Simulation summary

DD-RSH-CAM gives Ti on C's site in Si2CN4 (Aea2) a nearest-neighbour Ti–N distance, charge state -2 of 1.74 angstrom, a Ti displacement from the ideal lattice site, charge state -2 of 1.20 angstrom, a nearest-neighbour Ti–N distance, charge state -3 of 1.84 angstrom, a Ti displacement from the ideal lattice site, charge state -3 of 1.12 angstrom, a nearest-neighbour Ti–N distance, charge state -4 of 1.77 angstrom and a Ti displacement from the ideal lattice site, charge state -4 of 1.22 angstrom.